Simulation summary

## amorphous InZnO_x (In/Zn = 2/1), O atom (bonded to 3 In and 1 Zn at 1.90 to 2.40 Å), defect-free, quenched sample 7
r2SCAN results
remark: such values missed their lab check; a learned potential made the glass
oxygen-17 quadrupolar coupling C_Q: 0.81 MHz
asymmetry parameter η of the electric field gradient tensor: 0.54

## the reaction Rh(EtCp)(cod)* → Rh(cyclo[C(CHCH3)CHCHCHCH])(cod)* + H* on Rh(111) precovered with 5.7 NH per nm², 1.57 nm² cell, cod: 1,5-cyclooctadiene
RPBE//rev-vdW-DF2 results
remark: any barrier to entering the layer is left out
transition-state energy relative to the gas-phase reactant: 2.69 eV

## Si vacancy near the SiO₂/Si₀.₇₅Ge₀.₂₅(110) interface (Si₀.₇₅Ge₀.₂₅ strained to Si), 0.8 Å into the Si0.75Ge0.25 from interface 2, at a site bonded to 1 O + 3 Si
HSE06 results
remark: one site in one model; one charge is only metastable; includes a wider rearrangement of the stack; its rebonding leaves an atom further out short of a bond; not converged with the cell's size; this method missed its lab check
trap energy ET − EV for the +2/+1 transition, with respect to the Si₀.₇₅Ge₀.₂₅ valence band: -0.41 eV
trap depth below the Si₀.₇₅Ge₀.₂₅ conduction band edge, +2/+1 transition: 1.31 eV
Fermi level above the amorphous SiO₂ VBM at which charge states +2 and +1 have equal formation energy: 3.46 eV
thermodynamic transition level (+2/+1), energy below the conduction band minimum of amorphous SiO₂: 4.02 eV
trap energy ET − EV for the +2/0 transition, with respect to the Si₀.₇₅Ge₀.₂₅ valence band: -0.68 eV
trap depth below the Si₀.₇₅Ge₀.₂₅ conduction band edge, +2/0 transition: 1.57 eV

## cleavage of NH₃* into NH₂* and H* on the Al/Cu-terminated (101) surface of θ-phase CuAl₂
r2SCAN+rVV10//rev-vdW-DF2 results
remark: not checked against measurements
reaction energy with each species adsorbed separately: -0.52 eV

## GaAl₃P₄ [P-43m, cubic], Ag interstitial, an ordered alloy
DD-RSH-CAM results
dNN(Ag–P) at q = +1: 2.48 Å
dNN(Ag–P) at q = -1: 2.34 Å

## Ni impurity at the (20-21) symmetric tilt boundary with [1-210] tilt axis in hexagonal close-packed Ru, substituting for Ru 2.2 Å from the boundary plane, one solute atom per 0.72 nm²
r2SCAN results
remark: this method missed its lab check
impurity segregation energy with respect to the substitutional position in bulk Ru (negative = attractive): -0.18 eV

## amorphous In₂O₃ (a-In₂O₃), In atom (neighbours O at 2.08, 2.09, 2.17, 2.20, 2.25 and 2.42 Å; nearest metal In at 3.07 Å; 2.6 Å from the defect) at interstitial H (charge +1; as a hydroxyl; nearest metals In at 2.5 Å, In at 2.6 Å, In at 2.7 Å, In at 2.8 Å and In at 2.9 Å)
LAK on r2SCAN geometries results
remark: such values missed their lab check, which had only other elements; a learned potential made the glass
C_Q(¹¹⁵In): 268 MHz
asymmetry parameter η of the electric field gradient tensor: 0.82

## SiO2 on Si0.5Ge0.5(001) strained to Si, O atom (bonded to 2 Si at 1.64 to 1.66 Å with an angle of 161°; 2.6 Å from the defect's centre; 2.9 Å into the amorphous SiO2 from the interface) at an O vacancy (charge 0; 2.2 Å into the amorphous SiO2 from the interface) in a stack
HSE06 ΔSCF results
remark: atoms' shifts narrowly missed their lab check; one small model of the interface; the alloy is an ordered stand-in
O 1s binding energy shift relative to the average inside the defect-free amorphous SiO₂: -0.22 eV

## periclase (MgO), pair made of a substitutional Ga impurity at the Mg site and a H interstitial, charge +1, spin 1/2, about C4v symmetry, nucleus: H with 1 O at 1.03 Å and 1 Ga at 1.70 Å, part of the defect and with the most spin
HSE06 results
remark: this charge is never the stable one
weakest principal component of the ¹H hyperfine interaction: 10.5 MHz
intermediate-magnitude principal value of the ¹H hyperfine tensor: 10.5 MHz
largest-magnitude eigenvalue of A(¹H): 140 MHz

## the reaction SiH3CH3* → SiH2CH3* + H* on Si-terminated CoSi2(111) precovered with 3.4 (EtCp) per nm², 1.49 nm² cell
optB88-vdW//rev-vdW-DF2 results
remark: the same calculation in rev-vdW-DF2 missed its lab check on clean surfaces' barriers; the layer has a lower arrangement that the search missed; the barrier may be too high, as the path starts above the reactants' lowest state
activation energy (Ea) relative to the adsorbed reactant state: 1.40 eV
transition-state energy relative to the gas-phase reactant: 0.97 eV

## amorphous Al2SiO5, reaction Si-O + H2 → Si-H + H-O of one molecule with one Si-O bond, at one 1.57 Å bond picked for a low transition state, with the attacked Si bonded to 4 O, and the leaving O to 1 Si and 1 Al at an angle of 147° to the bond
PBE0-D3(BJ) on r2SCAN+rVV10 geometries results
remark: a learned potential made the glass
calculated band gap at Γ of the host cell before the molecule is added: 6.51 eV
calculated zone-center band gap of the supercell with the intact molecule next to the reaction site: 6.61 eV

## alpha-Al₂O₃ [R-3c, rhombohedral], pair made of a substitutional Zn impurity at the Al site and an O vacancy, charge 0, spin 1/2, about C1 symmetry, nucleus: O with 4 Al at 1.85 to 2.01 Å, 4.01 Å from the atom with the most spin
r2SCAN on HSE06 geometries results
remark: in a test radical the isotropic part was over 25% off the all-electron value
Fermi contact hyperfine coupling a_iso of ¹⁷O: -28.6 MHz
¹⁷O dipolar hyperfine coupling T (A∥ = a_iso + 2T): -4.88 MHz